Simulation summary

| Formula | Symmetry | System | Method | Remark | Result |
|---|---|---|---|---|---|
| Si(100)-p(2×2) (clean, buckled dimers) | - | C atom (bonded to O and Co; one of 2 alike) of intact adsorbed CoCp(CO)2, coverage 0.85 per nm² | r2SCAN on r2SCAN+rVV10 geometries | partly dissociated, with a bond stretched by over 18%; less sure, as electrons probably drifted into a level that the hole pulls down | Bader charge of C (with the core hole, counting its charge) 0.36 e; adsorbate's gain of Bader electrons with the core hole (which overstates the charge transfer) 0.41 |
| the gas-phase dissociative electron attachment e⁻ + CH3OO → O2 + CH3⁻ | - | parent molecule: methylperoxyl radical | CCSD(T)//ωB97X-D3(BJ) | not checked against measurements | thermochemical threshold energy at 0 K 1.24 eV |
| gaseous Cu(O2CH)2⁺ | - | singlet, cation of: bis(formato)copper | ωB97X-D3(BJ) | - | Cu-O distance (center to ligand) 1.864 Å; smallest O-Cu-O angle 69 degrees; largest O-Cu-O angle 180 degrees |
| amorphous In-Ga mixed oxide with a molar In-to-Ga ratio of 2:1 | - | O atom (bonded to 3 In; 3.95 Å from the defect) at interstitial H (charge -1; as H on metal; nearest metals Ga at 1.5 Å, Ga at 2.6 Å, Ga at 2.9 Å, In at 2.9 Å and In at 3.3 Å) | LAK on r2SCAN geometries | such values missed their lab check; a learned potential made the glass; usually not the lowest form at this charge; includes a lasting rearrangement of the glass | quadrupole coupling C_Q of ¹⁷O 4.66 MHz |
| tetragonal (P42/nmc) Hf0.5Zr0.5O2 with Y on 12.5% of the cation sites and compensating vacancies on 3.12% of the O sites | - | clamped to the polar phase's (111) plane at -2% biaxial strain, in its own lowest orientation, one quasi-random Hf14Zr14Y4O62 cell | LDA | not checked against measurements | shortest edge of the pseudocubic cell 5.031 Å; middle edge of the pseudocubic cell 5.058 Å; longest edge of the pseudocubic cell 5.063 Å |
| ordered Hf0.5Zr0.5O2 | Pc, monoclinic | H in an interstitial position complexed with an O-site vacancy, polar orthorhombic phase, Hf and Zr in alternate (001) planes, charge +1, at a 3-fold site of O, C1 symmetry, local vibrational mode: the highest of 3 | r2SCAN | the H fills the vacancy; the structure may be metastable in r2SCAN | isotope shift of the harmonic wavenumber (D in place of the defect's H) -363.4 cm-1; harmonic H/D wavenumber ratio (D in place of the defect's H) 1.390 |
| amorphous HfO2 between TaN(001) electrodes with 4.8 more O per nm² | - | N atom (bonded to 6 Ta at 2.17 to 2.30 Å; 3.1 Å from the defect's centre; 2.2 Å into the electrode from the electrode's outer plane) at an N vacancy (4.4 Å into the electrode from the electrode's outer plane) in a stack | LAK ΔSCF on r2SCAN geometries | atoms' shifts narrowly missed their lab check; one small model of the interface; the stack has a lower, rebuilt form | core-level N 1s binding energy (from the Fermi level, calibrated to one measured line) 398.03 eV; core-level N 1s binding-energy shift (relative to the mean line inside the electrode without the defect) 0.06 eV |
| Al2O3 film on the Si(001) substrate | - | Si atom (bonded to 1 O at 1.66 Å and 3 Si at 2.33 to 2.39 Å; 0.7 Å into the Si from the interface) in a stack | r2SCAN ΔSCF on HSE06 geometries | atoms' shifts narrowly missed their lab check; one small model of the interface; the frozen core made Si's shifts 12% too large in test molecules | core-level Si 2p binding-energy shift (relative to the mean line inside the Si) 0.90 eV |
| amorphous Ta75Si25 with one Ta atom replaced by Cu | - | mean over sites | RPBE on r2SCAN geometries | not checked against measurements; a learned potential made the glass; sites were chosen for an easy hop of the host's atom | binding energy to a neighbouring Ta vacancy (positive if they attract) 0.11 eV; barrier to hop into a neighbouring Ta vacancy 0.46 eV; activation energy of the vacancy hop relative to Ta's own (barrier difference less binding) -0.11 eV |
| Ti(HCl)(NH)Cl3* on N/Ti-terminated TiN(100) | - | - | r2SCAN+rVV10//rev-vdW-DF2 | the same calculation in rev-vdW-DF2 missed its lab check | formation energy (against Ti(s), HCl(g), NH3(g) and H2(g)) -8.51 eV |
| a free-standing (001) film of 6 cation layers cut from polar orthorhombic (Pca21) HfO2 | - | polar axis c, 1×2 cell, with 2 × (OH⁻ added on the positive face and H⁺ added on the negative face), doped with 1 Mg for Hf and 1 O vacancy per 52 Å² cell, dopants in the outermost cation layer at the polarization's positive face | PBEsol on r2SCAN+rVV10 geometries | not checked against measurements; sensitive to the arrangement of H | change on doping in the vacuum-level step (polarization's positive face minus polarization's negative face) -0.26 eV |
| wurtzite GaN | P6_3mc, hexagonal | W_i migration, path: the lowest for long-range travel within one plane, charge +2 | PBEsol | not checked against measurements | migration barrier 0.94 eV |
| Ir(111), with a quarter layer of O in fcc hollows (2×2) | - | N atom (bonded to O, and to Ir of the surface) of intact adsorbed NO, coverage 0.98 per nm² | PBEsol ΔSCF on r2SCAN+rVV10 geometries | not checked against measurements | core-level N 1s binding-energy shift (relative to N bonded to 3 H in gaseous NH3, after adding the adsorbate-free surface's work function) 1.07 eV |
| reaction WH2(cyclo[CCHCHCHCH])(Cp)* → WH2(Cp)* + cyclo[CCHCHCHCH]* on W(110) | - | - | rev-vdW-DF2 | - | W-C distance in the transition state (breaking bond) 3.15 Å; magnitude of the transition state's imaginary frequency (rigid slab) 80 cm-1; net Bader charge on the adsorbate in the transition state -1.45 e; zero-point correction to the forward barrier -0.09 eV |
| unsupported (-101) nanosheet comprising 8 cationic layers of m-HfO2 (P21/c) | - | with 1 × (3 O replaced by 2 N) on each face per 35 Å² cell | r2SCAN on r2SCAN+rVV10 geometries | not checked against measurements | surface energy (mean of both faces, relative to the crystal and free NH3 and H2O at 0 K) 3.71 J/m2; energy relative to the bulk monoclinic (P21/c) phase and free NH3 and H2O at 0 K 1002.9 meV per cation; energy change from the bare film (per 3 O replaced by 2 N, taking up NH3 and giving off H2O, negative if favorable) 4.525 eV; magnitude of the difference between its faces' vacuum levels 0.00 eV |
| the gas-phase ion-pair formation e⁻ + IrHCl2 → IrHCl⁺ + Cl⁻ + e⁻ | - | - | r2SCAN-D4//ωB97X-D3(BJ) | not checked against measurements | thermochemical threshold energy at 0 K 9.47 eV |
| cubic Sc2O3 | Ia-3, cubic | substitutional F on the O site, in its lowest form at each charge | HSE06 | not checked against measurements | relaxation volume (charge -1, Fermi level at the valence band top) 7.3 Å³; relaxation volume (charge -1, Fermi level at the conduction band bottom) 6.0 Å³; slope of the formation energy with tensile biaxial strain in the (001) plane (charge -1, Fermi level at the valence band top, minimum over orientations) -104 meV/%; slope of the formation energy with tensile biaxial strain in the (001) plane (charge -1, Fermi level at the valence band top, maximum over orientations) -86 meV/%; slope of the formation energy with tensile strain under uniaxial stress along [110] (charge -1, Fermi level at the valence band top, minimum over orientations) -57 meV/%; slope of the formation energy with tensile strain under uniaxial stress along [110] (charge -1, Fermi level at the valence band top, maximum over orientations) -12 meV/% |
| CH4_ads → CH3_ads + H_ads on aluminum-terminated RuAl(100) | - | - | rev-vdW-DF2 | not checked against measurements | reaction energy (each species adsorbed separately) 0.03 eV |
| OH overlayer on tetragonal MoSi2(110) (mixed Mo/Si termination) | - | 1.25 nm² cell | optB88-vdW//rev-vdW-DF2 | not checked against measurements | mean formation energy per adsorbate (0.8 per nm², against H2O(g) and H2(g)) -0.91 eV; mean formation energy per adsorbate (2.4 per nm², against H2O(g) and H2(g)) -0.82 eV; mean formation energy per adsorbate (5.6 per nm², against H2O(g) and H2(g)) -0.85 eV |
| an O vacancy near the interface of orthorhombic Hf0.5Zr0.5O2(100) on amorphous SiO2 | - | 0.3 Å into the orthorhombic Hf0.5Zr0.5O2 from interface 2, at a site bonded to 1 Hf + 1 Si + 1 Zr | HISS | one site in one model; the defect moves or rebonds away from this site; the same calculation in HSE06 missed its lab check | transition level above valence band of orthorhombic Hf0.5Zr0.5O2 (+2/0) 4.52 eV |
| reaction BiOF(g) → BiO(g) + F(g) | - | - | ωB97M-V//ωB97X-D3(BJ) | not checked against measurements | bond dissociation energy at 0 K 3.90 eV |
| AlSb | F-43m, cubic | substitutional Ni on the Al site, with the pure elements as reservoirs | r2SCAN+rVV10 with HSE06 band edges | not checked against measurements | formation energy with Fermi level in mid gap 1.58 eV; most stable charge with Fermi level in mid gap -1 e |
| layer of I adatoms on the (111) surface of Rh | - | 1.01 nm² cell | RPBE//rev-vdW-DF2 | - | mean formation energy per adsorbate (1.0 per nm², against I2(g)) -1.65 eV; mean formation energy per adsorbate (2.0 per nm², against I2(g)) -1.62 eV; mean formation energy per adsorbate (3.0 per nm², against I2(g)) -1.60 eV; mean formation energy per adsorbate (4.0 per nm², against I2(g)) -1.57 eV; mean formation energy per adsorbate (5.0 per nm², against I2(g)) -1.44 eV; mean formation energy per adsorbate (6.0 per nm², against I2(g)) -1.27 eV |
| 4H-SiC | P63mc | Cr on C's site, 4H polytype, quasi-cubic (k) C site, charge +1, 3 unpaired electrons, Cr relaxed off the site, like an interstitial beside a vacancy | HSE06 | from a small supercell, whose images affect the defect strongly | on-site force constant of Cr (softest direction) 14.5 eV/Å²; on-site force constant of Cr (intermediate direction) 27.4 eV/Å²; on-site force constant of Cr (stiffest direction) 27.5 eV/Å² |